Simulation summary

When VOF₂ (No. 152) is calculated with GGA-PBE, the energy of formation is -2.74 eV per atom.
When Sm₂MgS₄ (samarium magnesium sulfide) (No. 227) is calculated with GGA-PBE, the energy of formation is -1.85 eV per atom.
We ran r²SCAN on MgNb₃S₆ (magnesium niobium sulfide) (No. 148) and found that its energy of formation is -1.27 eV per atom.
When W₂RuB₂ (tungsten ruthenium boride) (No. 71) is calculated with r²SCAN, the energy of formation is -0.30 eV per atom.